Calculated properties

formula & symmetry & case & method & lattice parameter c [angstrom] & volumetric mass density [g/cm3] & average distance from each atom to its closest neighbor [angstrom] & shortest bond length from As to its first coordination sphere [angstrom] & distance from As to its farthest first-shell neighbor [angstrom] & out-of-plane strain normal to (10$\bar{1}$0) [%] \\
\hline
Al$_3$Ga$_4$P$_6$As & R3m & -0.5% biaxial strain in the (10-10) plane & r²SCAN & 66.22 & 3.586 & 2.360 & 2.401 & 2.440 & 0.297 \\